{"compound": "GeSiTi", "space_group": "Cmcm", "system": "compare: mixture", "method": "DFT (LDA)", "calculated LDA band gap [eV]": 0.00}
{"compound": "Y5SnTe5", "space_group": "C2/m", "system": "compare: mixture", "method": "DFT (LDA)", "calculated LDA band gap [eV]": 0.00}